compound & system & functional & remark & result \\
\hline
heavily doped InAs (F-43m) with 3.12% substitution of As by P ([P] = 5.6×10²⁰ cm⁻³) & non-SOC calculation, ordered array of charge-neutral dopants, undoped r2SCAN+rVV10 cell parameters & HSE06 on r²SCAN geometries & not checked against measurements & cell volume times rms matrix element of the dopant potential between conduction states separated by 0.90 Å⁻¹ and lying 1.27 eV from the band edge 17 eV Å³ \\
heavily doped AlP (F-43m) with 3.12% substitution of P by S ([S] = 7.6×10²⁰ cm⁻³) & periodically repeated neutral dopants, lattice constants fixed at the undoped r2SCAN values, no SOC & TASK on r²SCAN geometries & not checked against measurements & cell volume times rms matrix element of the dopant potential between conduction states separated by 1.15 Å⁻¹ and lying 0.00 eV from the band edge 54 eV Å³ \\